First-principles data

crystal & symmetry & case & method & remark & result \\
\hline
O-deficient site (V_O) with added N close to the a-HfO₂/a-InGaZn₄O₇ interface & - & within non-crystalline HfO₂, 0.2 Å from interface no. 1 & HSE06 & one site in one model; this method missed its lab check & isotropic N-14 hyperfine coupling of the atom with the most spin (charge state 0) 20.2 MHz \\
the gas-phase ion-pair formation e⁻ + c-C4H2F4 → C4H2F3⁺ (SMILES F[C]1C=CC1(F)F) + F⁻ + e⁻ & - & parent molecule: 3,3,4,4-tetrafluorocyclobutene & ωB97M-V//ωB97X-D3(BJ) & not checked against measurements & thermochemical threshold energy at 0 K 9.41 eV \\
CHCHCHCHCCHC(ads) → CCHCHCHCCHC(ads) + H(ads) on the Ni(111) surface & - & - & harmonic transition-state theory on rev-vdW-DF2 & this method missed its lab check on barriers & log10 of the forward rate constant in s⁻¹ (200 °C) 8.9; log10 of the forward rate constant in s⁻¹ (300 °C) 9.7; log10 of the forward rate constant in s⁻¹ (400 °C) 10.3; log10 of the backward rate constant in s⁻¹ (300 °C, per site at unit coverages) 8.2 \\
tricarbonyl(2,3-dimethylbutadiene)ruthenium adsorbed on β-Si3N4(0001) with 6.0 NH2 and 6.0 NH per nm² & - & non-dissociative adsorption, θ = 0.67 nm⁻² & ωB97M-V//r2SCAN+rVV10 & not checked against measurements & adsorption energy (negative if bound) -0.64 eV \\
Na₂Tl & #20 & DFT-r2SCAN optimised structure, a0 < c0 < b0 & r2SCAN + spin-orbit coupling & its Fermi surface is small, so slight doping could change this greatly & mean Fermi velocity 3.29 ×10⁵ m/s \\
bulk LaF3 & P-3c1 & etch reaction LaF3(s) + CH3COOH(g) → LaF2(CH3COO)(g) + HF(g) & HSE06-D3(BJ)//r2SCAN+rVV10 & only r2SCAN+rVV10 has a lab check's verdict & overall reaction energy per atom removed 4.16 eV \\
silicon (111), monolayer hydrogen-terminated (one H per top Si atom), after 0.9 H per nm² are replaced by iodine & - & reaction H(surface) + 1/2 I2(g) → I(surface) + 1/2 H2(g), 1.15 nm² supercell & r2SCAN+rVV10 & this method missed its lab check on metals & mean reaction energy (from zero up to this coverage) -1.05 eV \\
cubic zinc-blende ZnO with Ti substituted on 2.08% of the cation sites and 2.08% of the cation sites left vacant for charge compensation & - & fully relaxed Zn₄₆TiO₄₈ supercell, one special quasi-random structure & r2SCAN & not checked against measurements & lattice constant a 4.556 Å \\
InGaZnO₄ in a low-density amorphous state at 5.53 g/cm³ & - & O atom (bonded to 2 In, 1 Ga and 1 Zn; 3.13 Å from the defect) at an O vacancy holding one H (charge +1; as H on metal; the missing O was bonded to 2 In and 1 Zn; nearest metals In at 1.9 Å, In at 2.0 Å, In at 3.2 Å, Zn at 3.4 Å and In at 3.4 Å) & r2SCAN & such values missed their lab check; a learned potential made the glass; includes a lasting rearrangement of the glass & quadrupole coupling C_Q of ¹⁷O -2.81 MHz; field-gradient asymmetry η 0.37 \\
low quartz (SiO₂) & - & iron at an interstitial site, most stable geometry for each charge state & r2SCAN & the supercell may bias an open shell's anisotropy; not checked against measurements & slope of the formation energy with tensile biaxial strain in the (001) plane (charge +2, Fermi level at the valence band top) -42 meV/%; slope of the formation energy with tensile strain under uniaxial stress along [100] (charge +2, Fermi level at the valence band top, minimum over orientations) -34 meV/%; slope of the formation energy with tensile strain under uniaxial stress along [100] (charge +2, Fermi level at the valence band top, maximum over orientations) 15 meV/% \\
α-Al₂O₃ & - & germanium-for-aluminum substitution, charge -2, spin 1/2, about C3 symmetry, nucleus: O with 3 Al at 1.78 to 1.86 Å, 2.73 Å from the atom with the most spin, mean of 3 alike & DD-PBE0 on HSE06 geometries & this charge is never the stable one & isotropic ¹⁷O hyperfine coupling a -34.7 MHz; axial ¹⁷O hyperfine coupling b (A∥ = a + 2b) -4.64 MHz; quadrupole coupling eQVzz/h of ¹⁷O 3.39 MHz; net spin on the atom (in its Voronoi cell) 0.042 electrons \\
W₂C & #162 & interstitial silicon (Siᵢ) diffusion & HSE06 on r2SCAN geometries & not checked against measurements; a hybrid on so coarse a k-mesh is unreliable in a metal & migration barrier (within the (001) plane) 1.15 eV \\